Simulation summary

TiV3O6 (R3m), point defect Mg_V (site 1 of 3), on 1 of 9 sublattice sites
functional: r2SCAN+rVV10
remark: doubtful
spin polarisation near the Fermi level: 66.83 %
net spin moment of the cell: 7.971 μB

TiAl5 (C2/m)
functional: r2SCAN-L
density of states within about 0.2 eV of the Fermi level: 0.677 states/eV per atom

Ni3Si4(010) surface (C2/m), 5.4 Å thick layer
functional: MS1
work function: 4.8 eV

YScN2(110) surface (I4_1/amd), 16.6 Å thick layer
functional: HSE06
computed band gap: 1.3 eV